DFT results

| Compound | Symmetry | Method | Density of states within about 0.4 eV of the Fermi energy [states/eV per atom] |
|---|---|---|---|
| IrCu6Al | R-3m | SCAN | 0.476 |